## GaAs (gallium arsenide), Rh on the Ga site, net spin 1 μB at charge +1 and 2 μB at charge 0
HISS results
remark: the spin is unsure; such barriers missed their lab check, and real ones can be far lower
Marcus capture barrier (electron capture at charge +1): 2.17 eV
Marcus capture barrier (hole capture at charge 0): 0.06 eV

## cubic NiAl (nickel monoaluminide) (space group Pm-3m), vacancy-assisted Hf migration, starting from Hf on Ni's site and a vacancy of Ni, whose lowest pair has Hf moved to Al's site
r2SCAN results
Bader charge of Hf (in the lowest state): 1.43 e
magnetic moment of Hf (in the lowest state): 0 μB
relaxation volume (in the lowest state): 12.1 Å³
shortest Hf-Ni distance (in the lowest state): 2.52 Å
shortest Hf-Al distance (in the lowest state): 2.74 Å

## gaseous MoI2, name: molybdenum diiodide
binary-encounter-Bethe (BEB) theory on G0W0 levels//ωB97X-D3(BJ) results
remark: not checked against measurements
total electron-impact ionization cross section at 10 eV: 0.439 Å²
total electron-impact ionization cross section at 12 eV: 2.57 Å²
total electron-impact ionization cross section at 15 eV: 6.09 Å²
total electron-impact ionization cross section at 20 eV: 10.3 Å²
total electron-impact ionization cross section at 30 eV: 14.9 Å²
total electron-impact ionization cross section at 50 eV: 17.2 Å²

## clean MgO(100) surface, one impact of a neutral 15 eV Ar atom, incident along the normal, aimed at a point 0.1 Å from the highest Mg atom, on a line that passes 0.10 Å from Mg at the top and 0.09 Å from O 2.1 Å below the top, slab at 0 K, depths below the host's highest atom, negative above it
r2SCAN molecular dynamics results
remark: the total energy wasn't well conserved; one trajectory, not a mean
kinetic energy of the slab (at 97 fs): 5.94 eV
kinetic energy of the slab (at 115 fs): 6.04 eV
kinetic energy of the slab (at 130 fs): 5.63 eV
kinetic energy of the slab (at 145 fs): 5.95 eV
kinetic energy of the slab (at 187 fs): 3.93 eV

## bare W(110), surface W atom (bonded to H and 10 W, and to Si of the adsorbate; level with the adsorbate-free surface's top heavy atom; one of 3 alike) beside the adsorbed product of the step SiH3* → SiH2* + H* (earlier: SiH4 dissociates at its bond to H), coverage 0.88 per nm²
r2SCAN on r2SCAN+rVV10 geometries results
remark: the product may have lower forms
Bader charge of W (ground state): 0.14 e
Bader charge of W (with the core hole, counting its charge): -0.49 e
range of the initial-state W 4f7/2 shifts over the like atoms (highest less lowest): 0.37 eV

## O3 adsorbed on bare tetragonal SrTiO3(001), TiO2-ended, coverage 0.83 per nm², intact
HSE06-D3//r2SCAN+rVV10 results
remark: the program warned about an electronic state; the gap nearly closes, so it's sensitive to the cell and method; the real surface's reconstruction is left out
adsorption energy (negative if bound): -0.42 eV

## interstitial O near the interface of SiO2 on the polar faces of Al0.25Ga0.75N, 2.4 Å into the Al0.25Ga0.75N from interface 2, the N face, (000-1), of Al0.25Ga0.75N against SiO2, bonded to 2 Al + 2 Ga at charge +2, bonded to 2 Al + 1 Ga at charge -2
HSE06 results
remark: one site in one model; this method missed its lab check
isotropic N-14 hyperfine coupling of the atom with the most spin (charge state -1): 34.2 MHz

## regular Si-Si bond + 2 F, near the SiO2/Si0.75Ge0.25(001) interface (Si0.75Ge0.25 strained to Si), 1.5 Å into the Si0.75Ge0.25 from interface 1
HISS results
remark: one site in one model; includes a wider rearrangement of the stack; its depth differs with its charge; not checked against measurements
passivation reaction energy (negative if exothermic) exchanging atoms with F2 molecules (Fermi level at mid-gap of Si0.75Ge0.25): -7.81 eV
passivation reaction energy (negative if exothermic) from 2 HF, releasing H2 (Fermi level at mid-gap of Si0.75Ge0.25): -1.73 eV